formula; method; remark; log10 of the doping limit per cm³
SnS doped to 10^18.4 cm⁻³ with sodium and grown at 370 °C with the anion chemical potential a fraction 1 of the way from the anion-poor to the anion-rich limit; our DFT code (r2SCAN); in holes, at the solubility limit; 20.25
ZnTe doped to 10^15 cm⁻³ with lithium and grown at 800 °C with the anion chemical potential a fraction 1 of the way from the anion-poor to the anion-rich limit; our DFT code (r2SCAN); in holes, at the solubility limit; 20.32
GaAs–AlAs alloy (25% AlAs) doped with Be to 10^18.35 cm⁻³, grown at 400 °C, anion share 1 and a hydrogen partial pressure of 10^−1 bar, with a post-growth anneal at 400 °C; HSE (33% exact exchange) defect energies in mass action; in holes, at the solubility limit; 16.82
cubic (3C) SiC with aluminum doping of 10^20.4 cm⁻³, annealed at 1200 °C after growth at 2000 °C, an anion share of 1 and a hydrogen pressure of 10^−1 bar; VASP (PBEsol with hybrid band edges); "hydrogen from H2 or its compound with the anion, whichever gives it the lower chemical potential; in holes, at the solubility limit"; 19.99